First-principles data

r²SCAN-D4//ωB97X-D3(BJ) predicts that gaseous Ge(OH)(iPr-amd) (name: (N,N'-diisopropylacetamidinato)(hydroxo)germanium) (remark: not checked against measurements) has a vertical ionization potential of 7.59 eV and an adiabatic ionisation potential (AIP) of 7.16 eV. r²SCAN+rVV10 predicts that ZnEt2 adsorbed on GaAs(110), with one OH on each top Ga and one H on each top As (molecular adsorption, coverage 0.74 nm⁻²) (remark: not checked against measurements; the surface is metastable, as it has a lower form) has an E$_{slab}$+ads − E$_{slab}$ − E$_{ads}$,free of -0.87 eV.